First-principles data

With HISS, we obtain for a Si dangling bond (backed by three Si, a model of the Pb1 centre) near the interface of Si4O5N2 on (001) silicon (1.0 Å into the Si from interface 2, total charge 0, reaction: Si-H + H2O → Si-OH + H2) (remark: one path at one site in one model; the bonds that change differ from those named; the products have a lower arrangement; not checked against measurements) a relative energy of the final state (zero = neutral passivated site alone + H2O gas) of 0.59 eV.
With r²SCAN+rVV10, we obtain for a Si dangling bond (backed by two Si and one O) near the interface of HfO2/SiO2 on Si(001) (0.5 Å into the Si from interface 4, the lower (001) face of Si against SiO2, total charge 0, reaction: Si-H + H2O → Si-OH + H2) (remark: one path at one site in one model; the products have a lower arrangement; not checked against measurements) a relative energy of the final state (zero = neutral passivated site alone + H2O gas) of -0.54 eV.
With r²SCAN+rVV10, we obtain for a Ge dangling bond (backed by two Ge and one O) near the interface of GeO2 on Ge(001) (0.9 Å into the Ge from interface 1, total charge 0, reaction: Ge-H + H2O → Ge-OH + H2) (remark: one path at one site in one model; an end point may not be fully relaxed; the products have a lower arrangement; not checked against measurements) a relative energy of the final state (zero = neutral passivated site alone + H2O gas) of 0.41 eV.
Calculations on a Si dangling bond backed by two C and one N near the nitrided SiO2/4H-SiC(11-20) interface (0.6 Å into the 4H-SiC from interface 1, total charge 0, reaction: Si-F + H2O → Si-OH + HF) with HISS (remark: one path at one site in one model; an end point may not be fully relaxed; not checked against measurements) yield a relative energy of the final state (zero = neutral passivated site alone + H2O gas) of 1.28 eV.
Calculations on a Si dangling bond (backed by two N and one O) near the interface of Si2N2O on Si(001) (3.4 Å into the amorphous Si2N2O from interface 2, total charge 0, reaction: Si-F + H2O → Si-OH + HF) with r²SCAN+rVV10 (remark: one path at one site in one model; the end differs between HSE06 and r2SCAN; not checked against measurements) yield a relative energy of the final state (zero = neutral passivated site alone + H2O gas) of 1.46 eV.
Calculations on a Si dangling bond (backed by two Si and one Ge, a model of the Pb1 centre) near the interface of SiO2 on Si0.75Ge0.25(001) strained to Si (1.0 Å into the Si0.75Ge0.25 from interface 1, total charge 0, reaction: Si-H + H2O → Si-OH + H2) with DFT-r2SCAN (remark: one path at one site in one model; the products have a lower arrangement; not checked against measurements) yield a relative energy of the final state (zero = neutral passivated site alone + H2O gas) of 0.38 eV.